Calculated properties

When a Ga atom (bonded to 4 O; 3.46 Å from the defect) at interstitial H (charge +1; as a hydroxyl; nearest metals Ga at 2.3 Å, Zn at 2.6 Å, Zn at 2.6 Å, Ga at 3.0 Å and Zn at 3.3 Å) in amorphous Ga-Zn oxide (Ga:Zn = 2:1) is calculated with r2SCAN meta-GGA (remark: such values missed their lab check; a learned potential made the glass), the ⁷¹Ga NMR quadrupolar coupling parameter C_Q is -23.8 MHz and the quadrupolar asymmetry is 0.68. We ran DLPNO-CCSD(T)/CBS//B3LYP-D4 plus ωB97M-V/SMD solvation on the reaction HCl + Sn(OH)(OSnOH) → SnCl(OH) + Sn(OH)₂ in aqueous solution (1 M undissociated species in pure water, implicit solvent only) (remark: checked against only a few measurements) and found that its reaction Gibbs energy ΔrG at 25 °C is -72.2 kJ/mol. When the reaction O-H* + TiCl4 → O-TiCl3* + HCl (first ligand exchange) on hydroxylated hexagonal La2O3(0001), with 10.0 OH per nm² (1.20 nm² cell) is calculated with r2SCAN+rVV10 (remark: the saddle covers only part of the step), the d(H–Cl) at the TS (bond formed) is 1.90 Å, the d(Ti–O) at the TS (bond formed) is 1.68 Å, the R(O-H) in the transition-state geometry, bond broken is 1.02 Å, the R(Ti-Cl) in the transition-state geometry, bond broken is 3.71 Å and the lower bound on the imaginary vibrational wavenumber of the transition state is 61 cm⁻¹. We ran B3LYP-D4/C-PCM with no outer waters on [Y(SO₄)(OH)(H₂O)₆](aq) (dodecahedral, singlet, ligand bound by 1 sulfuryl O; ligand, in any protonation state: sulfate) and found that its maximum harmonic vibrational wavenumber is 3840 cm⁻¹. When an O atom (in CO; bonded to C; one of 2 alike) of the adsorbed product of the step Co(C5H5)(CO)* → Co(C5H5)* + CO* (earlier: CoCp(CO)2 dissociates at its bond to CO) on Cu(111) (clean surface) (surface coverage 1.14 nm⁻²) is calculated with RPBE ΔSCF on r2SCAN+rVV10 geometries (remark: its lab check passed, but had no case like this; may be in another magnetic state; the product may have lower forms), the O 1s core-level binding energy relative to EF (calibrated against one experimental peak) is 531.34 eV. We ran ωB97M-V/SMD//B3LYP-D4 on the second transition state in the aqueous cleavage of the Si-C bond of Si(CH3)(OH)2-CH3 (a cluster model of a low-k organosilicate) by F⁻ (3 further explicit waters, etchant at 1 mol/L, associative path; at this point: Si-C breaks and H transfer) and found that its Wiberg bond index of the Si–C bond to the leaving group is 0.21, its IAO net charge q(Si) of the central atom is 1.82 e and its IAO charge on the leaving C is -1.00 e. When the reaction Me-amd* → CH3CNCH3* + CH3N* on Al-terminated NiAl(100) (Me-amd: N,N'-dimethylacetamidinate) is calculated with rev-vdW-DF2 (remark: this method missed its lab check), the intrinsic activation energy of the surface step, from the adsorbed reactant is 0.28 eV. We ran DFT (PBEsol) on the band of the umbrella of CH3 bonded to Si (3 modes per cell) at the reacting site before the step O-SiMe3* + ZrCp(NMe2)3 → O-Zr(C5H5)(NMe2)2* + SiMe3(NMe2) (earlier: SiMe3(NMe2) binds at O-H and loses NMe2 as HNMe2) on (101) surface of α-cristobalite SiO₂ with 4.9 Q³ silanols/nm² (1.6 nm² surface cell) (remark: such values missed their lab check in r2SCAN+rVV10) and found that its intensity-weighted mean harmonic frequency is 1216 cm⁻¹.